DFT results

NbRh2 (Cmcm); SevenNet-0 (machine-learned potential); shear modulus (Hill average): 41.24 GPa; Young's modulus (Hill average): 115.8 GPa; Poisson's ratio (Hill average): 0.404; longitudinal speed of sound in a polycrystal: 4.889 km/s; transverse speed of sound in a polycrystal: 1.961 km/s; elastic Debye temperature: 265.7 K
In3Al2NAs4 (R3m); PET-OMAD-S (machine-learned potential); shear modulus (Hill average): 28.64 GPa; Young's modulus (Hill average): 75.13 GPa; elastic constant C11: 107.7 GPa; elastic constant C12: 47.09 GPa; elastic constant C13: 38.63 GPa; elastic constant C33: 135.7 GPa